First-principles data

monoclinic YZrP2 (space group C2/m)
functional: BEEF-vdW
theoretical band gap: 0.00 eV

AgSnGaF6 (space group P312)
functional: LDA
volume: 14.4 Å³/atom

rhombohedral In2SeS (space group R3m)
functional: PBEsol
theoretical band gap: 0.00 eV

orthorhombic vanadium monohydride (space group Cccm), with the lattice vectors of TaH
functional: LDA
density of states within about 0.2 eV of the Fermi level: 0.495 states/eV per atom
mean Fermi velocity: 3.156 10⁵ m/s

Sc2AlN3 (space group I4/mmm), -1% biaxial strain in the (001) plane
functional: TM
energy relative to the unstrained cell: 3.184 meV/atom
mean in-plane stress, positive in tension: -4.506 GPa

SrCa2Cd3O6 (space group C2/m)
functional: EV93
theoretical band gap: 1.92 eV

ZrSiGe2O8 (space group Immm), at 5 GPa
functional: PET-OMat-S (machine-learned potential)
remark: without LO-TO splitting
top optical phonon: 863 cm-1

hexagonal titanium nitride (space group P-6m2)
functional: TPSS
energy of formation: -1.48 eV/atom
experiment: TiN (cubic, Fm-3m): formation enthalpy -336.4 kJ/mol, or -1.743 eV/atom (298 K)

orthorhombic Sr2ZnSi (space group Amm2)
functional: HSEsol
lowest optical phonon at the zone centre (negative if imaginary): 96.24 cm⁻¹

Lu2ZrInO (space group P4/mmm)
functional: HSE06
remark: doubtful: it includes the strain energy of another functional's geometry
energy of formation: -1.27 eV/atom

tetragonal TiPdAu (space group I4mm)
functional: r2SCAN
energy of formation: -0.64 eV/atom

orthorhombic Y2ScIn2 (space group Immm)
functional: PBEsol
density of states within about 0.2 eV of the Fermi level: 1.101 states/eV per atom
shear modulus (Hill average): 31.71 GPa
Young's modulus (Hill average): 81.33 GPa
Drude plasma energy (mean over directions): 2.743 eV
resistivity times mean free path, ρλ (mean over directions): 18.37 10⁻¹⁶ Ω m²
Poisson's ratio (Hill average): 0.282